transition-state theory on optB88-vdW//r²SCAN+rVV10 gives the reaction Hf(NEtMe)4 → Hf(NEtMe)3* + NEtMe* (Hf(NEtMe)4 = tetrakis(ethylmethylamido)hafnium) at a full inhibitor layer of acetic acid (bound by AcOH → C2H3O2* + ½ H2; 7.6 per nm²), less one molecule per cell, on bare Ru(0001) (1.57 nm² cell, gas at 10 Pa) (remark: not checked against measurements; from a constrained structure, not a true saddle; with estimated vibrations) a log10 of the rate constant of the reaction from the adsorbed state in s⁻¹ (250 °C) of -26.1. transition-state theory on optB88-vdW//r²SCAN+rVV10 gives the reaction Hf(MeCp)2Me(OMe) → Hf(MeCp)2(OMe)* + Me* (Hf(MeCp)2Me(OMe) = methoxo(methyl)bis(methylcyclopentadienyl)hafnium) on amorphous TiO2 surface bearing 4.1 OH groups per nm² (lateral cell area 1.46 nm², under 10 Pa of gas) (remark: r2SCAN+rVV10 missed its lab check on sticking probabilities; a lower path may exist; one patch of a glass that a learned potential made; the saddle covers only part of the step; with estimated vibrations) a log10 of the rate constant of the reaction from the adsorbed state in s⁻¹ (250 °C) of 4.2. transition-state theory on optB88-vdW//r²SCAN+rVV10 gives the reaction O-H* + Ru(EtCp)2 → O-Ru(EtCp)* + EtCpH (Ru(EtCp)2 = bis(ethylcyclopentadienyl)ruthenium) on OH-covered Cu2O(100) (5.6 bridging OH per nm²), a model for native Cu oxide (lateral cell area 1.43 nm², under 10 Pa of gas) (remark: r2SCAN+rVV10 missed its lab check on sticking probabilities; with estimated vibrations) a log10 of the rate constant of the reaction from the adsorbed state in s⁻¹ (250 °C) of -6.4. transition-state theory on optB88-vdW//r²SCAN+rVV10 predicts that the reaction HfCl4 → HfCl3* + Cl* at a full inhibitor layer of aniline (bound by aniline → C6H6N* + ½ H2; 4.3 per nm²), less one molecule per cell, on bare (110) face of NiAl (lateral cell area 0.92 nm², under 10 Pa of gas) (remark: not checked against measurements; from a constrained structure, not a true saddle; the top may be a constrained point on the way into the layer; with estimated vibrations) has a log10 of the rate constant of the reaction from the adsorbed state in s⁻¹ (250 °C) of 6.2. transition-state theory on optB88-vdW//r²SCAN+rVV10 gives the reaction [C5H7O2]* + RuCp2 → C5H5* + [C5H7O2]Ru(C5H5)* (RuCp2 = bis(cyclopentadienyl)ruthenium) at a full inhibitor layer of acetylacetone (enol) (bound by Hacac → C5H7O2* + ½ H2; 3.4 per nm²) on bare (100) face of TiN (lateral cell area 1.78 nm², under 10 Pa of gas) (remark: not checked against measurements; from a constrained structure, not a true saddle; with estimated vibrations) a log10 of the rate constant of the reaction from the adsorbed state in s⁻¹ (250 °C) of -45.3. transition-state theory on optB88-vdW//r²SCAN+rVV10 predicts that the reaction N-H* + Ru(C6H6)(chd) → N-Ru(C6H6)(chd·H)* (Ru(C6H6)(chd) = (benzene)(1,3-cyclohexadiene)ruthenium) on AlN(0001) surface terminated by NH2 on three quarters of the top Al and by NH3 on the remaining quarter (lateral cell area 1.00 nm², under 10 Pa of gas) (remark: r2SCAN+rVV10 missed its lab check on sticking probabilities; a lower path may exist; the polar slab has an unscreened field) has a log10 of the rate constant of the reaction from the adsorbed state in s⁻¹ (250 °C) of -9.6. transition-state theory on optB88-vdW//r²SCAN+rVV10 predicts that the reaction O-[C4H12NSi]* + Hf(OiPr)4 → O-Hf(OiPr)3* + [C4H12NSi]OiPr (Hf(OiPr)4 = tetraisopropoxohafnium) at a full inhibitor layer of bis(dimethylamino)dimethylsilane (bound by SiMe2(NMe2)2 + H* → SiC4H12N* + C2H7N; 2.1 per nm²) on amorphous SiO2 surface bearing 4.1 OH groups per nm² (lateral cell area 1.45 nm², under 10 Pa of gas) (remark: not checked against measurements; an unconfirmed saddle; one patch of a glass that a learned potential made; the slab has a lower form; with estimated vibrations) has a log10 of the rate constant of the reaction from the adsorbed state in s⁻¹ (250 °C) of -3.7. transition-state theory on optB88-vdW//r²SCAN+rVV10 predicts that the reaction [C6H17N2Si]* + Mo(C6H6)2 → [C6H17N2Si]Mo(C6H6)* + C6H6 at a full inhibitor layer of bis(dimethylamino)dimethylsilane (bound by SiMe2(NMe2)2 → SiC6H17N2* + ½ H2; 2.0 per nm²) on bare Mo(110) slab (lateral cell area 1.54 nm², under 10 Pa of gas) (remark: not checked against measurements; a spectator ligand has slipped on or left its metal; from a constrained structure, not a true saddle; with estimated vibrations) has a log10 of the rate constant of the reaction from the adsorbed state in s⁻¹ (250 °C) of -10.3. transition-state theory on rev-vdW-DF2//r²SCAN+rVV10 predicts that the reaction RuO4 → RuO4* (in which the surface's Si-N bond parts) at a full inhibitor layer of methanesulfonic acid (bound by MeSO3H + NH2* → CH3SO3* + NH3; 3.4 per nm²), less one molecule per cell, on amorphous Si3N4, surface groups: 4.3 NH2/nm² + 4.3 NH/nm² (lateral cell area 1.16 nm², under 10 Pa of gas) (remark: not checked against measurements; a structure isn't fully relaxed; from a constrained structure, not a true saddle; its edge-sharing tetrahedra may be unusually reactive; one patch of a glass that a learned potential made; the slab has a lower form; with estimated vibrations) has a log10 of the rate constant of the reaction from the adsorbed state in s⁻¹ (250 °C) of -21.7. transition-state theory on rev-vdW-DF2//r²SCAN+rVV10 predicts that the reaction HfCp(NMe2)3 → Hf(C5H5)(NMe2)2* + NMe2* (HfCp(NMe2)3 = (cyclopentadienyl)tris(dimethylamido)hafnium) at a full inhibitor layer of diethyl sulfide (bound by Et2S → C4H9S* + ½ H2; 2.7 per nm²), less one molecule per cell, on bare Cu(111) slab (lateral cell area 1.48 nm², under 10 Pa of gas) (remark: not checked against measurements; an unconfirmed saddle; the inhibitors move aside, over an unknown barrier; with estimated vibrations) has a log10 of the rate constant of the reaction from the adsorbed state in s⁻¹ (250 °C) of -4.8. transition-state theory on optB88-vdW//r²SCAN+rVV10 gives the reaction O-H* + Hf(NMe2)4 → O-Hf(NMe2)3* + HNMe2 (Hf(NMe2)4 = tetrakis(dimethylamido)hafnium) at a full inhibitor layer of ethanol (bound by EtOH + OH* → C2H5O* + H2O; 5.9 per nm²) on amorphous HfO2 surface bearing 6.7 OH groups per nm² (lateral cell area 1.19 nm², under 10 Pa of gas) (remark: not checked against measurements; a lower path may exist; from a constrained structure, not a true saddle; one patch of a glass that a learned potential made; with estimated vibrations) a log10 of the rate constant of the reaction from the adsorbed state in s⁻¹ (250 °C) of -31.9. transition-state theory on rev-vdW-DF2//r²SCAN+rVV10 predicts that the reaction Ru(EtCp)2 → Ru(EtCp)* + EtCp* (Ru(EtCp)2 = bis(ethylcyclopentadienyl)ruthenium) at a full inhibitor layer of acetic acid (bound by AcOH → C2H3O2* + ½ H2; 6.8 per nm²), less one molecule per cell, on bare Co(0001) slab (lateral cell area 1.47 nm², under 10 Pa of gas) (remark: not checked against measurements; from a constrained structure, not a true saddle; the inhibitors move aside, over an unknown barrier; with estimated vibrations) has a log10 of the rate constant of the reaction from the adsorbed state in s⁻¹ (250 °C) of -33.0. transition-state theory on rev-vdW-DF2//r²SCAN+rVV10 predicts that the reaction Mo(cht)(CO)3 → Mo(cht)(CO)2* + CO (Mo(cht)(CO)3 = tricarbonyl(cycloheptatriene)molybdenum) at a full inhibitor layer of acetylacetone (enol) (bound by Hacac + OH* → C5H7O2* + H2O; 3.6 per nm²) on amorphous Al2O3 with 7.2 OH per nm² (1.11 nm² cell, gas at 10 Pa) (remark: not checked against measurements; a surface atom is drawn up, over an unknown barrier; an unconfirmed saddle; one patch of a glass that a learned potential made; the slab has a lower form; with estimated vibrations) has a log10 of the rate constant of the reaction from the adsorbed state in s⁻¹ (250 °C) of -14.4. transition-state theory on optB88-vdW//r²SCAN+rVV10 predicts that the reaction Si(nPr)(OMe)3 → Si(nPr)(OMe)2* + OMe* (Si(nPr)(OMe)3 = trimethoxy(propyl)silane) on amorphous Ta2O5 surface bearing 4.7 OH groups per nm² (lateral cell area 1.27 nm², under 10 Pa of gas) (remark: r2SCAN+rVV10 missed its lab check on sticking probabilities; one patch of a glass that a learned potential made; the slab has a lower form) has a log10 of the rate constant of the reaction from the adsorbed state in s⁻¹ (250 °C) of 4.3. transition-state theory on rev-vdW-DF2//r²SCAN+rVV10 predicts that the reaction butanal → butanal* (bound by its C and its O) on amorphous WO3 with 4.1 OH per nm² (a model of tungsten's native oxide) (1.46 nm² cell, gas at 10 Pa) (remark: this method missed its lab check on sticking probabilities; a higher saddle may lie on the way; an unconfirmed saddle; from a constrained structure, not a true saddle; one patch of a glass that a learned potential made; with estimated vibrations) has a log10 of the rate constant of the reaction from the adsorbed state in s⁻¹ (250 °C) of 1.8. transition-state theory on rev-vdW-DF2//r²SCAN+rVV10 predicts that the reaction Hf(MeCp)2Me(OMe) → Hf(MeCp)2(OMe)* + Me* (Hf(MeCp)2Me(OMe) = methoxo(methyl)bis(methylcyclopentadienyl)hafnium) at a full inhibitor layer of 3-hexyne (bound by hexyne → C6H9* + ½ H2; 3.4 per nm²) on bare W(110) (1.48 nm² cell, gas at 10 Pa) (remark: not checked against measurements; with estimated vibrations) has a log10 of the rate constant of the reaction from the adsorbed state in s⁻¹ (250 °C) of -17.4. transition-state theory on optB88-vdW//r²SCAN+rVV10 gives the reaction MoO2Cl2 → MoO2Cl* + Cl* at a full inhibitor layer of acetic acid (bound by AcOH + OH* → C2H3O2* + H2O; 5.7 per nm²) on wurtzite CoO(0001) with 5.7 bridging OH per nm² (a model of cobalt's native oxide) (1.40 nm² cell, gas at 10 Pa) (remark: not checked against measurements; from a constrained structure, not a true saddle; its electronic state is in doubt; this method nearly closes the oxide's gap; with estimated vibrations) a log10 of the rate constant of the reaction from the adsorbed state in s⁻¹ (400 °C) of 1.4. transition-state theory on optB88-vdW//r²SCAN+rVV10 predicts that the reaction HfCp2Cl2 → Hf(C5H5)2Cl* + Cl* (HfCp2Cl2 = dichlorobis(cyclopentadienyl)hafnium) on bare Pt(111) slab (lateral cell area 1.07 nm², under 10 Pa of gas) (remark: r2SCAN+rVV10 missed its lab check on sticking probabilities; a lower, reacted state exists; its electronic state is in doubt; the saddle covers only part of the step; the saddle may be that of another motion) has a log10 of the rate constant of the reaction from the adsorbed state in s⁻¹ (250 °C) of 10.2. transition-state theory on optB88-vdW//r²SCAN+rVV10 gives the reaction O-H* + MoO2Cl2 → O-MoOCl2(OH)* on OH-functionalized 4H-SiC(0001) with one group on each top-layer Si atom (lateral cell area 0.98 nm², under 10 Pa of gas) (remark: r2SCAN+rVV10 missed its lab check on sticking probabilities; a higher saddle may lie on the way; a lower path may exist; an unconfirmed saddle; on the hexagonally stacked one of this polytype's two terraces; with estimated vibrations) a log10 of the rate constant of the reaction from the adsorbed state in s⁻¹ (250 °C) of -3.5.